Calculated properties

Compound; Space group; Case; Functional; Remark; Highest optical phonon frequency at Γ [cm-1]
Nb2PtAu; Cmmm; -; MACE-MPA-0 (machine-learned potential); without LO-TO splitting; 204
LaYRu2Co2B4; C222; +1.5% uniaxial strain along [100], other dimensions held; DFT-PBEsol; without LO-TO splitting; 716
SnAgPdZr; F-43m, #216; -; HSE12s; without LO-TO splitting; 161
Zn2Mg3Se2Te3; R3m, #160; +2% biaxial strain parallel to (10-10); DFT-PBEsol; without LO-TO splitting; 307
CsFr3Br4F4; Amm2, #38; -; DFT-r2SCAN; without LO-TO splitting; 270
NaBiS2; R-3m; -; DFT-PBEsol; without LO-TO splitting; 252
SnPbS3; C2/m, #12; -; DFT-r2SCAN; without LO-TO splitting; 347
ZnHgSeTe; P3m1; -1.5% biaxial strain in the (001) plane; Stillinger-Weber (force field); without LO-TO splitting; 312